Simulation summary

## Na3Li2Mn6P6 [Cmm2]
r²SCAN results
density: 3.16 g/cm³
energy above competing phases: 47 meV/atom
cohesive energy: 3.38 eV/atom
states at Fermi level: 0.26 per eV per atom